First-principles data

Formula; Symmetry; Functional; Remark; Result
BaSmAgS3; Cmcm; r2SCAN+rVV10; -; formation energy from the elements -1.92 eV/atom
TiV2Ga; Cmcm; DFT (r2SCAN); -; maximum spin moment within an atomic sphere 0.62 μ_B
Fe6NiPt; Cmmm; DFT (r2SCAN); -; "ħω_p (intraband, unscreened) 5.91 eV; lowest bare plasma energy over all polarisations 5.71 eV; first (lowest) plasmon energy 13.79 eV; plasmonic figure of merit −ε′/ε″ at 633 nm 0.39; absorptance averaged over the solar spectrum in the opaque limit 34 %; light transmittance τv of a 10 nm layer 26 %"
V₃Si₂; P4/mbm; DFT (r2SCAN); -; "CIE L* 77; colour parameter a* 0.00; b* 3; metric chroma C*ab 3"
KTlSn₂Br₆; R3; r2SCAN+rVV10; -; "in-plane (ab) hole effective mass 0.85 m_0; hole eff. mass (c direction) 1.4 m_0"
BiTa₃(PO₄)₆; R3; r2SCAN with spin–orbit coupling; -; "spin-splitting energy ΔE (VB) 0.00 meV; spin-splitting energy ΔE (CB) 7 meV; SOC-induced spin-splitting parameter α (conduction band) 0.05 eV Å"
Y₂Ag₇Al₃; P2/m; DFT (r2SCAN); metallic, and in good metals electrons carry most of the heat; "B/G ratio 2.22; longitudinal wave velocity 4.62 km/s; sound velocity vT (shear mode) 2.45 km/s; average sound velocity 2.74 km/s; Debye temperature θD 305 K; κph,min 0.74 W m⁻¹ K⁻¹"
V₃Cr₂Ni; P4/mmm; DFT (r2SCAN); -; "volume magnetization μ0M 0.14 T; spin polarization at EF 61 %"
Ni9AlSn2; P4/mmm; DFT (r2SCAN); -; "unscreened plasma frequency 1.90 eV; Fermi-surface rms average of vF 1.85 ×10⁵ m/s; ρλ 29.6 ×10⁻¹⁶ Ω m²; plasma frequency along the direction where it is lowest 1.45 eV; maximum Drude plasma frequency 2.09 eV; product of resistivity and electron mean free path along the most favourable axis 24.3 ×10⁻¹⁶ Ω m²"
NbSbO₄; Cm; DFT (r2SCAN); -; electron effective mass m* 1.00 m_0
TlSn₂Cl₆; C2/m; r2SCAN+rVV10; -; average volume per atom 30.9 Å3/atom
Bi₃P; R3m; r2SCAN+rVV10; -; "optical absorption per unit volume of a small spherical particle in water between 400 and 700 nm 7.6 μm²/μm³; optical absorption per unit volume of a small spherical particle in water between 700 and 1350 nm 2.3 μm²/μm³"